Simulation summary

crystal & symmetry & system & functional & result \\
\hline
Sr3Au2Bi2 & C2/m, No. 12 & Mössbauer signal from 197Au nuclei & r2SCAN+rVV10 & quadrupole splitting (Au) 3.69 mm/s; field gradient Vzz (Au) 34.7 ×10²¹ V/m²; field gradient's asymmetry (Au) 0.02 \\
Ni3IrTe8 & C2/m & 193Ir Mössbauer spectrum & r2SCAN+rVV10 & quadrupole splitting (Ir) 1.45 mm/s; field gradient Vzz (Ir) 9.36 ×10²¹ V/m²; field gradient's asymmetry (Ir) 0.19 \\
LaYIrGe2 & C2/m, No. 12 & Mössbauer signal from 193Ir nuclei & DFT-r2SCAN & quadrupole splitting (Ir) 6.15 mm/s; field gradient Vzz (Ir) 39.9 ×10²¹ V/m²; field gradient's asymmetry (Ir) 0.08 \\
TlAuPuSe3 & Cmcm & 197Au Mössbauer spectrum & r2SCAN+rVV10 & quadrupole splitting (Au) -1.67 mm/s; field gradient Vzz (Au) -15.6 ×10²¹ V/m²; field gradient's asymmetry (Au) 0.26 \\
Mg4RuIrSi2 & P-6m2, No. 187 & Mössbauer signal from 193Ir nuclei & DFT-r2SCAN & quadrupole splitting (Ir) -0.52 mm/s; field gradient Vzz (Ir) -3.34 ×10²¹ V/m²; field gradient's asymmetry (Ir) 0.00 \\
Au4Si & Im-3m & 197Au Mössbauer spectrum & DFT-r2SCAN & quadrupole splitting (Au) -2.15 mm/s; field gradient Vzz (Au) -20.2 ×10²¹ V/m²; field gradient's asymmetry (Au) 0.00 \\
BaIr2Zn2B & P4/mmm & 193Ir Mössbauer spectrum & DFT-r2SCAN & quadrupole splitting (Ir) -3.82 mm/s; field gradient Vzz (Ir) -23.6 ×10²¹ V/m²; field gradient's asymmetry (Ir) 0.54 \\
La4RuAu & C2/c, No. 15 & Mössbauer signal from 197Au nuclei & DFT-r2SCAN & quadrupole splitting (Au) 2.18 mm/s; field gradient Vzz (Au) 19.5 ×10²¹ V/m²; field gradient's asymmetry (Au) 0.58 \\
SrMgAuGe2 & I-4m2, No. 119 & Mössbauer signal from 197Au nuclei & DFT-r2SCAN & quadrupole splitting (Au) -0.60 mm/s; field gradient Vzz (Au) -5.63 ×10²¹ V/m²; field gradient's asymmetry (Au) 0.00 \\
TaAu2Zn & P4/mmm, No. 123 & Mössbauer signal from 197Au nuclei & DFT-r2SCAN & quadrupole splitting (Au) -0.24 mm/s; field gradient Vzz (Au) -2.29 ×10²¹ V/m²; field gradient's asymmetry (Au) 0.00 \\
Ti5Ru4Ir & P4/mmm, No. 123 & Mössbauer signal from 193Ir nuclei & DFT-r2SCAN & quadrupole splitting (Ir) -1.87 mm/s; field gradient Vzz (Ir) -12.1 ×10²¹ V/m²; field gradient's asymmetry (Ir) 0.00 \\
Cu2AgAu & Cm, No. 8 & Mössbauer signal from 197Au nuclei & DFT-r2SCAN & quadrupole splitting (Au) 0.75 mm/s; field gradient Vzz (Au) 6.66 ×10²¹ V/m²; field gradient's asymmetry (Au) 0.61 \\
Fe2Ni6Ir & C2/m & 193Ir Mössbauer spectrum & DFT-r2SCAN & quadrupole splitting (Ir) 0.59 mm/s; field gradient Vzz (Ir) 3.30 ×10²¹ V/m²; field gradient's asymmetry (Ir) 0.99 \\
Au4Zn3 & Im-3m & 197Au Mössbauer spectrum & DFT-r2SCAN & quadrupole splitting (Au) 0.79 mm/s; field gradient Vzz (Au) 7.47 ×10²¹ V/m²; field gradient's asymmetry (Au) 0.00 \\
InIrO4 & P2/c, No. 13 & Mössbauer signal from 193Ir nuclei & DFT-r2SCAN & quadrupole splitting (Ir) -1.81 mm/s; field gradient Vzz (Ir) -10.6 ×10²¹ V/m²; field gradient's asymmetry (Ir) 0.82 \\
Sc3Ir3Ge2Si & P-62m & 193Ir Mössbauer spectrum & DFT-r2SCAN & quadrupole splitting (Ir) 1.58 mm/s; field gradient Vzz (Ir) 10.2 ×10²¹ V/m²; field gradient's asymmetry (Ir) 0.16 \\
TaRhAu & Imm2, No. 44 & Mössbauer signal from 197Au nuclei & DFT-r2SCAN & quadrupole splitting (Au) -1.63 mm/s; field gradient Vzz (Au) -14.8 ×10²¹ V/m²; field gradient's asymmetry (Au) 0.47 \\
Ba2PdAuSb2 & P-6m2, No. 187 & Mössbauer signal from 197Au nuclei & r2SCAN+rVV10 & quadrupole splitting (Au) 3.99 mm/s; field gradient Vzz (Au) 37.6 ×10²¹ V/m²; field gradient's asymmetry (Au) 0.00 \\
SrIrAl5 & P4/mmm & 193Ir Mössbauer spectrum & DFT-r2SCAN & quadrupole splitting (Ir) 0.34 mm/s; field gradient Vzz (Ir) 2.23 ×10²¹ V/m²; field gradient's asymmetry (Ir) 0.00 \\
VPdAu & I4mm, No. 107 & Mössbauer signal from 197Au nuclei & DFT-r2SCAN & quadrupole splitting (Au) 0.28 mm/s; field gradient Vzz (Au) 2.67 ×10²¹ V/m²; field gradient's asymmetry (Au) 0.13 \\
La3Mg3IrPt2 & P-62m, No. 189 & Mössbauer signal from 193Ir nuclei & DFT-r2SCAN & quadrupole splitting (Ir) 0.50 mm/s; field gradient Vzz (Ir) 3.27 ×10²¹ V/m²; field gradient's asymmetry (Ir) 0.00 \\
AuAl & Pnma, No. 62 & Mössbauer signal from 197Au nuclei & DFT-r2SCAN & quadrupole splitting (Au) -1.63 mm/s; field gradient Vzz (Au) -15.2 ×10²¹ V/m²; field gradient's asymmetry (Au) 0.28 \\
CaLaAuTe3 & Cmcm, No. 63 & Mössbauer signal from 197Au nuclei & r2SCAN+rVV10 & quadrupole splitting (Au) 0.90 mm/s; field gradient Vzz (Au) 7.41 ×10²¹ V/m²; field gradient's asymmetry (Au) 0.98 \\
Mg2Ir2In & Immm, No. 71 & Mössbauer signal from 193Ir nuclei & DFT-r2SCAN & quadrupole splitting (Ir) -4.41 mm/s; field gradient Vzz (Ir) -28.1 ×10²¹ V/m²; field gradient's asymmetry (Ir) 0.32 \\